Computed values

Mg$_{2}$Hf$_{2}$Pt$_{4}$SbAs$_{3}$ (C2) was studied in DFT (r2SCAN), where its MgHfPt$_{2}$Sb$_{2}$–MgHfPt$_{2}$As$_{2}$ mixing energy (I$\bar{4}$2d endmembers as reference) equals 12.88 meV/atom.